transition-state theory on rev-vdW-DF2//r2SCAN+rVV10 gives butanethiol adsorbed on bare Cu(100) (1.01 nm² cell, gas at 10 Pa) (remark: this method missed its lab check on desorption) a log10 of the equilibrium fractional coverage by the intact molecule at 250 °C, ignoring reactions of -4.0. transition-state theory on optB88-vdW//r2SCAN+rVV10 gives bis(ethylcyclopentadienyl)ruthenium adsorbed on a full inhibitor layer of diethyl sulfide (bound by Et2S → C2H5S* + C2H5*; 2.5 per nm²), less one molecule per cell, on clean ruthenium (0001) surface (in-plane cell area 1.57 nm², pressure of the gas 10 Pa) (remark: not checked against measurements; the inhibitors move aside, over an unknown barrier; with estimated vibrations) a log10 of the equilibrium fractional coverage by the intact molecule at 250 °C, ignoring reactions of -3.6. transition-state theory on rev-vdW-DF2//r2SCAN+rVV10 predicts that MoO2Cl2 adsorbed on amorphous HfO2 with 6.7 OH per nm² (1.19 nm² cell, gas at 10 Pa) (remark: not checked against measurements; one patch of a glass that a learned potential made) has a log10 of the equilibrium fractional coverage by the intact molecule at 250 °C, ignoring reactions of -0.7. transition-state theory on rev-vdW-DF2//r2SCAN+rVV10 gives bis(ethylbenzene)molybdenum adsorbed on a full inhibitor layer of ethanol (bound by EtOH → C2H5O* + ½ H2; 6.7 per nm²), less one molecule per cell, on bare W(110) (1.48 nm² cell, gas at 10 Pa) (remark: not checked against measurements; a better pose may have been missed; the reference layer relaxed to a lower form; with estimated vibrations) a log10 of the equilibrium fractional coverage by the intact molecule at 250 °C, ignoring reactions of -11.4. transition-state theory on rev-vdW-DF2//r2SCAN+rVV10 predicts that H2 adsorbed on amorphous Al2O3 with 7.2 OH per nm², carrying the product of Mo(C6H6)2 → Mo(C6H6)* + C6H6 (1.11 nm² cell, gas at 10 Pa) (remark: not checked against measurements; one patch of a glass that a learned potential made; the precursor's own reaction is doubtful; the slab has a lower form) has a log10 of the equilibrium fractional coverage by the intact molecule at 250 °C, ignoring reactions of -8.3. transition-state theory on optB88-vdW//r2SCAN+rVV10 gives MoOF4 adsorbed on a full inhibitor layer of bis(dimethylamino)dimethylsilane (bound by SiMe2(NMe2)2 → SiC6H17N2* + ½ H2; 2.0 per nm²), less one molecule per cell, on clean molybdenum (110) surface (in-plane cell area 1.54 nm², pressure of the gas 10 Pa) (remark: not checked against measurements; with estimated vibrations) a log10 of the equilibrium fractional coverage by the intact molecule at 400 °C, ignoring reactions of 0.0. transition-state theory on rev-vdW-DF2//r2SCAN+rVV10 predicts that tris(dimethylamino)silane adsorbed on amorphous SiO2 with 4.1 OH per nm² (1.45 nm² cell, gas at 10 Pa) (remark: not checked against measurements; one patch of a glass that a learned potential made; the slab has a lower form) has a log10 of the equilibrium fractional coverage by the intact molecule at 250 °C, ignoring reactions of -5.1. transition-state theory on rev-vdW-DF2//r2SCAN+rVV10 gives tetrakis(dimethylamido)hafnium adsorbed on a full inhibitor layer of acetic acid (bound by AcOH + NH2* → C2H3O2* + NH3; 4.3 per nm²) on amorphous Si3N4 with 4.3 NH2 and 4.3 NH per nm² (1.16 nm² cell, gas at 10 Pa) (remark: not checked against measurements; one patch of a glass that a learned potential made; the slab has a lower form; with estimated vibrations) a log10 of the equilibrium fractional coverage by the intact molecule at 250 °C, ignoring reactions of -9.4.